DFT results

Formula  Space group  Case  Method  Result
tetragonal LaRhNiSi2  P4/nmm, #129  -  TASK  density of states within about 0.2 eV of the Fermi level 0.310 states/eV per atom
(11-20) hexagonal Nb4AgSnC2 surface  P-6m2, #187  thickness t = 7.9 Å  HSE06  density of states within about 0.2 eV of the Fermi level 0.401 states/eV per atom
(1 0 0) tetragonal Mn2Fe5Co surface  I4mm, #107  thickness t = 9.8 Å  PBEsol  density of states within about 0.2 eV of the Fermi level 1.177 states/eV per atom; spin polarisation near the Fermi level 17.42 %; largest spin moment on one atom 2.748 μB
(1 0 0) tetragonal Ta8Zn surface  I4/mmm, #139  thickness t = 9.6 Å  r2SCAN+SOC  density of states within about 0.2 eV of the Fermi level 0.755 states/eV per atom